Calculated properties

When dissociation of adsorbed RuF into adsorbed Ru and adsorbed F on Al/Ru-terminated RuAl(110) is calculated with rev-vdW-DF2 (remark: the saddle has no imaginary mode on a rigid slab), the stretched Ru-F bond length in the TS geometry (bond breaking) is 2.63 angstrom, the total net Bader charge of the adsorbed species in the TS geometry is -1.39 e and the ΔE$_{ZPE}$‡ for the forward reaction is -0.01 eV.